Simulation summary

Task: estimate the DFT-r2SCAN result for a neutral Y-on-Au antisite in YAuSn (P63mc) (36-atom cell).
Answer: average DOS within approximately ±0.4 eV of the Fermi level 0.282 states/eV per atom

Q: What does PBE+D3(BJ) give for the Cl$_{S}$ defect (site 2 of 3) in Ti$_{3}$LiS$_{6}$ (No. 164) (sublattice concentration 1/18) (remark: doubtful)?
A: The average DOS within approximately ±0.4 eV of the Fermi level is 0.423 states/eV per atom.